Simulation summary

| formula | symmetry | case | functional | remark | result |
|---|---|---|---|---|---|
| gas-phase dissociative electron attachment e⁻ + Co(acac)(C2H4) → Co(C2H4)⁻ + acac | - | acac: acetylacetonato | PBE0-D3(BJ)//ωB97X-D3(BJ) | not checked against measurements; a ground state's spin is unsure | thermochemical threshold energy at 0 K 4.22 eV |
| splitting of adsorbed CoH(PF₃)₄ into adsorbed Co(PF₃)₄ and one hydrogen adatom on Si-terminated CoSi₂(111) with silicon predeposited at an areal density of 6.1 atoms/nm² | - | 1.49 nm² cell | harmonic transition-state theory on optB88-vdW//rev-vdW-DF2 | the same calculation in rev-vdW-DF2 missed its lab check on clean surfaces' barriers; the surface itself rearranges; the barrier may be too low, as DFT didn't follow the whole path | log10 of the backward rate constant in s⁻¹ (300 °C, per site at unit coverages) 1.8 |
| tetragonal GeO₂ | - | V_Ge-Hᵢ associate, charge -3, Cs symmetry, local vibrational mode: the 2nd highest of 2, a bend or wag of H across its bond to O | DFT-r2SCAN | - | share of the mode's kinetic energy (on the defect's H) 0.87; share of the mode's kinetic energy (on an O 0.99 Å from the defect's H) 0.11; angle of the motion from the c axis (for the defect's H) 64 degrees |
| bare tetragonal W2N(001), of the β-Mo2N type | - | etch step NF3(g) → 2 F (each on 1 W) + NF (on 1 W) (NF3 breaking its N-F bond), 1.46 nm² cell | r²SCAN+rVV10 | the surface is metastable, as it has a lower form | zero-point correction to the reaction energy (from the separated reactants to the product) 0.03 eV |
| C | Fd-3m | cleavage through a sheet of interstitial H in the (111) plane, 36.48 H per nm² or 2 per primitive cell of the plane, neutral cell, cut between atomic planes 1.54 Å apart | PBEsol on rescaled r²SCAN geometries | not checked against measurements; the guests by themselves already part the crystal | change in the rigid work of separation per H atom (from the pure crystal's) -2.18 eV; peak traction (in rigid separation, estimated at r2SCAN's peak opening) 0.28 GPa; relative change in the peak traction (from the pure crystal's, estimated at r2SCAN's peak opening) -99.7 % |
| non-crystalline In-Ga oxide of metal composition In:Ga = 1:5 | - | O atom (bonded to 3 Ga; 2.95 Å from the defect) at an O vacancy (charge +2; the missing O was bonded to 1 In and 2 Ga; nearest metals Ga at 2.4 Å, Ga at 2.6 Å, In at 2.6 Å, In at 3.0 Å and Ga at 3.1 Å) | DFT-r2SCAN | not checked against measurements; a learned potential made the glass; includes a lasting rearrangement of the glass; without the cell's charged background, about 0.2 eV higher per unit of positive charge; with the core hole its sign may differ | initial-state O 1s binding-energy shift (relative to its element's mean in the defect-free film) -0.04 eV; initial-state O 1s binding-energy shift (relative to the same atom without the defect) 0.13 eV |
| free-standing (110) film of 10 cation layers cut from zinc blende (F-43m) GaN | - | indexed on a 4.5 × 4.5 × 4.5 Å cell, 2×2 cell, with 3 H2O taken up on each face per 57 Å² cell | r²SCAN+rVV10 | not checked against measurements | mean bond length in cation layer 1 (counted from the surface, mean of both faces) 1.938 Å; mean bond length in cation layer 2 (counted from the surface, mean of both faces) 1.936 Å; mean bond length in cation layer 3 (counted from the surface, mean of both faces) 1.951 Å; mean bond length in cation layer 4 (counted from the surface, mean of both faces) 1.948 Å; mean bond length in cation layer 5 (counted from the surface, mean of both faces) 1.949 Å |
| an adlayer of AlCl on Al/Ru-terminated RuAl(110) | - | 1.01 nm² cell | RPBE//rev-vdW-DF2 | not checked against measurements; lies above a mixture of thinner and denser layers in rev-vdW-DF2 | mean adsorption energy per adsorbate (negative if bound) (2.0 per nm²) -2.80 eV; mean adsorption energy per adsorbate (negative if bound) (3.9 per nm²) -2.85 eV; mean adsorption energy per adsorbate (negative if bound) (5.9 per nm²) -2.84 eV |
| NbN | P-6m2 | interstitial C, most stable site, C takes a site of N and pushes that atom out, C next to 1 N, host N displaced off the lattice sites, C taken from CH4 with release of H2 | PBEsol on rescaled r²SCAN geometries | not checked against measurements | solution energy (without zero-point energy) 6.37 eV; solution energy (with zero-point energy from r2SCAN) 5.86 eV |
| Ru2Si | Pnma | interstitial N next to a vacancy of Ru, vacancy on the 4c Ru site whose nearest neighbor is Si at 2.44 Å, in a hole beside the vacant site | DFT-r2SCAN | - | relaxation volume (192-site supercell) 3.5 Å³; distance from the defect atom to the nearest Si atom 1.75 Å; distance from the N defect atom to the center of the vacant site 2.13 Å; Bader charge of the N defect atom -1.45 e |
| ordered Hf₀.₅Zr₀.₅O₂ | Pc | F_O-Y_Hf associate, polar orthorhombic phase, Hf and Zr in alternate (001) planes, charge +1, spin 1/2, on the O site with 2 Hf and 1 Zr at a mean 2.11 Å, about C1 symmetry, nucleus: Hf with 7 O at 2.00 to 2.25 Å, 3.13 Å from the atom with the most spin | PBEsol on HSE06 geometries | a lower, rearranged state exists | net spin on the atom (in its Voronoi cell) -0.004 electrons |
| unfunctionalized (0001) face of hexagonal La₂O₃ | - | O atom (in C5H7O2; bonded to C, and to 3 La of the surface) of reacted acetylacetone (enol) (split into C5H7O2 (on La) and H (on O)), coverage 0.83 per nm² | PBEsol ΔSCF on r²SCAN+rVV10 geometries | not checked against measurements; other products may be lower; a little less sure, as it converged slowly | core-level O 1s binding-energy shift (relative to O bonded to C in gaseous Hacac) -1.13 eV |